Calculated properties

Compound & Space group & experiment & Functional & Result \\
\hline
Ta2Ir2AlSb & I-42d, no. 122 & - & DFT-PBEsol & incompressibility 199 GPa \\
Ti3C2Bi(0001) surface & P63/mmc, no. 194 & - & r2SCAN+rVV10 & work function φ 4.83 eV \\
MoO2Cl2 (molybdenum(VI) dichloride dioxide) & Cmc21, no. 36 & MoO2Cl2 (phase not stated): density = 3.31 g/cm³ (290 K) & r2SCAN+rVV10 & mass per unit volume 3.24 g/cm3; ΔE vs. competing phases -38 meV per atom; cohesive energy 4.53 eV per atom \\
NaLi5MgTe4 & R3m, no. 160 & - & DFT-r2SCAN & DOS effective mass of electrons m_de 0.95 mₑ; hole density-of-states effective mass 2.78 mₑ; average hole effective mass (r2SCAN) 1.28 mₑ; smallest splitting between the lowest and next conduction bands near the conduction band minimum 0.44 eV; minimum directional electron effective mass 0.32 mₑ; heaviest principal electron mass 1.54 mₑ \\
Ni8Zn3Ga3Sn10 & R3m, no. 160 & - & DFT-r2SCAN & incompressibility 103 GPa \\
AcSc7In8F48 & R-3, no. 148 & - & DFT-PBEsol & mass per unit volume 3.71 g/cm3; ΔE vs. competing phases 20 meV per atom \\
AlTaO4 & Cmmm & AlTaO4 (alumotantite, Pbcn): density = 7.47 g/cm³ & PBE0 & theoretical min. direct gap 4.33 eV; mass per unit volume 7.31 g/cm3; ΔE vs. competing phases 66 meV per atom \\
MnFeAs & F-43m, no. 216 & - & DFT-r2SCAN & mass per unit volume 6.94 g/cm3; ΔE vs. competing phases 217 meV per atom; cohesive energy 3.67 eV per atom; N(E_F) 0.19 per eV per atom \\